Computed values

Calculations on thermal ALD of Ni on Ni(111) from Ni(iPr-dad)2, then N2H4 (doses: 10 Pa for 2 s then 100 Pa for 10 s, with 5 s purges, iPr-dad: 1,4-diisopropyl-1,4-diazabutadiene) with a mean-field microkinetic model on rev-vdW-DF2 (worse than guessing on published processes) (remark: this model missed its lab check; the model has no sink for the precursor's carbon, so any that stays limits growth; saturation is unsure, as dense layers rebuild the surface; self-limited growth, with solid C favoured; the cycles swing, perhaps falsely, and their mean is taken) yield a net growth per cycle (GPC) of Ni at 200 °C of 0.17 atoms/nm².